compound, system, functional, remark, "Cl 2p3/2 binding energy (referenced to the vacuum level of the adsorbate-free surface, calibrated to one measured line) [eV]"
clean GaN(10-10), "Cl atom (in Cl3Si; bonded to Si, and to Ga of the surface) of reacted SiCl4 (split into Cl3Si (on Ga and N) and Cl (on Ga)), at a coverage of 1.01/nm²", PBEsol ΔSCF on r²SCAN+rVV10 geometries, "its lab check passed, but had no case like this; other products may be lower", 205.39